[GFN1-xTB (tight binding)] InGa3N4 (R3m), +0.75% shear deformation between [1-100] and [11-20]: softest optical mode frequency at q = 0 (negative if unstable) = 59.05 cm^-1
[r2SCAN meta-GGA] Hf2TiInC (P4/mmm): softest optical mode frequency at q = 0 (negative if unstable) = 125.3 cm^-1
[PET-OMat-S (machine-learned potential)] Hg2Mg4SeTe5 (P3m1), uniaxial strain ∥ [11-20]: -1.6%: softest optical mode frequency at q = 0 (negative if unstable) = 15.50 cm^-1
[DFT (PBEsol)] ZrVMo (P3m1): softest optical mode frequency at q = 0 (negative if unstable) = 162.1 cm^-1, ρ_ab (phonon-limited, 300 K) = 47.66 μΩ·cm, phonon-induced electrical resistivity in the c direction at room temperature = 28.83 μΩ·cm, electron-phonon coupling strength λ = 0.963, average distance an electron travels between collisions at room temperature = 2.306 nm